formula & space group & case & functional & percentage ratio of third-order to harmonic forces under classical thermal sampling & percentage of the inverse lifetime of heat-carrying phonons due to four-phonon collisions & coherences' conductivity κ$_{C}$ as a percentage of total lattice thermal conductivity \\
\hline
Ba2Si3O8 & P21/c & at 300 K & r²SCAN & 14 & 14 & 26 \\
Ca$_{3}$Si$_{2}$As$_{4}$ & C2/c, monoclinic & for T = 600 K & r²SCAN & 27 & 12 & 14 \\
Cs3AuSi4 & Pmmn & at 300 K & r²SCAN & 22 & 17 & 12 \\
RuSn$_{2}$ & I4/mcm, tetragonal & for T = 300 K & r²SCAN & 20 & 11 & 7 \\
ZrF4 & P42/m & at 600 K & r²SCAN & 22 & 11 & 37 \\
LuNbO$_{4}$ & P2/c, monoclinic & for T = 600 K & r²SCAN & 19 & 9 & 19 \\
ErAsSe & Pnma, orthorhombic & for T = 600 K & r²SCAN & 24 & 15 & 5 \\
BaCa3Se4 & P63/mmc & at 300 K & r2SCAN+rVV10 & 18 & 9 & 4 \\
Cu2HgSiSe2S2 & Fmm2 & at 300 K & r²SCAN & 22 & 30 & 8 \\
Sr$_{2}$CaAl$_{2}$P$_{4}$ & C2/m, monoclinic & for T = 300 K & r²SCAN & 18 & 7 & 4 \\
CuGa$_{2}$AsTe$_{2}$ & I$\bar{4}$m2, tetragonal & for T = 300 K & r2SCAN+rVV10 & 19 & 14 & 0.00 \\
NiO2 & P63mc & at 300 K & r2SCAN+U+rVV10 & 11 & 4 & 0.00 \\